Calculated properties

Cs2UI2Br4 (space group I4/mmm, no. 139) / DFT-HSE06 / calculated VBM–CBM gap: 2.99 eV
CaPd2P2 (space group P4/nmm, no. 129) / DFT-HSE06 / calculated VBM–CBM gap: 0.00 eV [experiment: CaPd2P2 (ThCr2Si2 type, I4/mmm): band gap 0 eV (a metal, no gap)]
C15H12N4O4S (space group P-1, no. 2) / DFT-HSE06 / calculated VBM–CBM gap: 2.83 eV
TaFe3B2 (space group P6/mmm, no. 191) / DFT-r2SCAN / calculated VBM–CBM gap: 0.00 eV
Rb4MgCdPb2 (space group C2/m, no. 12) / DFT-HSE06 / calculated VBM–CBM gap: 0.23 eV
MnSiS4 (space group C2/m, no. 12) / r²SCAN+rVV10 / calculated VBM–CBM gap: 0.74 eV
Ra3MnN3 (space group P63/m) / DFT-HSE06 / calculated VBM–CBM gap: 0.00 eV
ScCrNbO6 (space group P-31c, no. 163) / DFT-HSE06 / calculated VBM–CBM gap: 2.17 eV
Y2TiNbSi2 (space group P-4m2) / DFT-r2SCAN / calculated VBM–CBM gap: 0.00 eV
GdNp2O2Se3 (space group I4/mmm) / DFT-HSE06 / calculated VBM–CBM gap: 0.00 eV
TeO2 (tellurium dioxide) (space group Pnma, no. 62) / DFT-HSE06 / calculated VBM–CBM gap: 4.25 eV [experiment: TeO2 (α, P41212): optical gap 3.75 eV]
fcc lead / DFT-r2SCAN / calculated VBM–CBM gap: 0.00 eV [experiment: band gap 0 eV (a metal, no gap)]